ferroelectric o-phase (Pca21) Hf0.5Zr0.5O2 (001) layer between two grounded Ti-terminated TiN (111) contacts, 8 cation planes thick, ordered alloy, rock-salt TiN strained to fit the film, abrupt single-domain model, polarization counted from cubic fluorite, with Ta in place of all the outermost cations and 1/2 O added for each outermost cation at its top interface, polarized toward the top interface by PBEsol on r2SCAN+rVV10 geometries (remark: the same calculation in HSE06 missed its lab check) => n-type SBH (polarization away from the interface) 0.76 eV, n-type Schottky barrier with polarisation pointing towards the interface 0.98 eV, φBp at the interface where P points from the electrode into the film 3.29 eV, φBp at the interface where P points from the film into the electrode 3.07 eV